Computed values

LaPtSiN in P4/nmm, tetragonal was studied in optB88-vdW, where its formation energy from the elements equals -1.29 eV atom⁻¹.
EuAgSF in P4/nmm was studied in GGA-PBEsol (remark: without LO-TO splitting), where its top zone-centre optical mode equals 294 cm^-1.
Tl₂MnCl₅Br in I4mm, tetragonal was studied in SCAN+rVV10, where its harmonic average of the effective mass of holes over crystal directions equals 1.350 m_0 and its maximum spin magnetic moment on a single atom equals 2.948 μB.
Heusler TiCo₂Ge (at the lattice parameters of TiCo₂Si) was studied in r2SCAN meta-GGA, where its density of states within about 0.2 eV of the Fermi energy equals 0.204 states/eV per atom, its Fermi velocity averaged over the Fermi surface equals 4.269 10⁵ m/s, its near-EF spin polarization equals 99.99 % and its maximum spin magnetic moment on a single atom equals 1.147 μB.
EuAgTeF in P4/nmm, tetragonal was studied in SevenNet-0 (machine-learned potential), where its Voigt–Reuss–Hill shear modulus equals 17.27 GPa, its E_Hill equals 46.76 GPa, its elastic stiffness constant C11 equals 80.14 GPa, its elastic stiffness constant C12 equals 38.00 GPa, its elastic stiffness constant C13 equals 44.43 GPa and its elastic stiffness constant C33 equals 67.04 GPa.
Within HSE06 hybrid DFT, PtZnGa in P-62m, hexagonal (remark: doubtful: it includes the strain energy of another functional's geometry) is found to have a formation energy from the elements of -0.59 eV atom⁻¹.
Within r2SCAN+SOC, Pt₂Zn₄AlSi in P-6m2, hexagonal is found to have a cell volume per atom of 15.2 Å³ per atom.
strontium lutetium oxide in Fd-3m, cubic was studied in DD-RSH-CAM, where its calculated lowest direct band-gap energy E_dir equals 6.862 eV.
ordered Ta₃Mo₀.₅W₁.₅ in Amm2, orthorhombic was studied in r2SCAN meta-GGA, where its formation energy from the elements equals -0.11 eV atom⁻¹.
Within HSE06 hybrid DFT, Pd₃In in R-3m, rhombohedral is found to have a density of states within about 0.4 eV of the Fermi energy of 0.542 states/eV per atom and a largest normal-mode wavenumber at the simulation cell's Brillouin-zone center of 192.4 cm^-1.
Sc₃SiC in Pm-3m, cubic was studied in mBEEF, where its cell volume per atom equals 17.3 Å³ per atom.
Within PET-OMat-S (machine-learned potential), ordered Cd₀.₂₅Hg₀.₂₅Zn₀.₅Te in Cm, monoclinic (uniaxial strain ε = +1% along [100]) (remark: without LO-TO splitting) is found to have a top zone-centre optical mode of 163 cm^-1.